First-principles data

orthorhombic GeSi3O8 in Pmmm | DFT-LDA | m_h* (harmonic average over directions) 1.242 m0
Zr2S3Se, two-dimensional (2D) nanosheet | DFT (PBEsol) (remark: doubtful) | m_h* (harmonic average over directions) 0.429 m0